First-principles data

With DFT (r2SCAN), we obtain for a neutral O interstitial in Na2ZnO2 (P21/c) (40-atom cell) a maximum atomic displacement in the host lattice of 0.388 angstrom. Calculations on HgTl2Se2 (Pbam) with DFT (PBEsol) (remark: doubtful) yield an ε(0) of 25.8.